Crystal	Space group	Case	Theory	Cubic anharmonic force as a percentage of the harmonic force at classical thermal displacements	Four-phonon percentage of the total scattering rate of heat-carrying phonons	Coherence contribution to lattice thermal conductivity in percent
trigonal LaSnSbO6	P312	absolute temperature 300 K	r²SCAN	14	4	2
SrCoGe2O6	C2/c	at 300 K	r2SCAN+U	16	4	8
rhombohedral IrTe6Cl3	R-3c	absolute temperature 300 K	r2SCAN+rVV10	17	18	10
orthorhombic germanium(II) oxide (GeO)	P2_12_12_1	absolute temperature 600 K	r²SCAN	25	12	26
orthorhombic sodium tetrachlorocobaltate (Na2CoCl4)	Pnma	absolute temperature 300 K	r2SCAN+U	28	16	25
monoclinic copper(II) sulfate (CuSO4)	C2/c	absolute temperature 300 K	r²SCAN	14	22	6
orthorhombic Ir3Si4	Pnma	absolute temperature 600 K	r²SCAN	20	8	9
rhombohedral Ag2Ta4O11	R-3c	absolute temperature 300 K	r²SCAN	14	24	50
monoclinic ZrVO4F	C2/m	absolute temperature 300 K	r²SCAN	14	21	23
trirutile iron(II) tantalate	-	absolute temperature 600 K	r2SCAN+U	21	18	25
trigonal Ge2Te3	P-31m	absolute temperature 300 K	r2SCAN+rVV10	21	6	6
orthorhombic CuAsSe	Pbcn	absolute temperature 300 K	r²SCAN	22	11	10
CaC2-type yttrium dicarbide	-	absolute temperature 600 K	r²SCAN	26	41	1
Sr6GeO8	Fm-3m	at 300 K	r²SCAN	17	6	10
trigonal SrRuIrO6	P312	absolute temperature 300 K	r²SCAN	17	6	3
Ca2NI	P63/mmc	at 600 K	r²SCAN	23	15	10
tetragonal AgCuGa2Se4	I-4	absolute temperature 300 K	r²SCAN	22	21	5
strontium feldspar (SrAl2Si2O8)	-	absolute temperature 600 K	r²SCAN	19	23	70
orthorhombic lithium cuprate (Li2CuO2)	Immm	absolute temperature 300 K	r²SCAN	20	6	1
tetragonal Ga3AlP4	I-42m	absolute temperature 300 K	r²SCAN	15	7	0.00
Y2ZnO4	C2/m	at 300 K	r²SCAN	15	26	26
cubic Co2Pd2O7	Fd-3m	absolute temperature 600 K	r2SCAN+U	18	12	23
tetragonal RbGa3	I-4m2	absolute temperature 300 K	r²SCAN	21	8	10
pyrochlore dysprosium ruthenate	-	absolute temperature 600 K	r²SCAN	20	21	26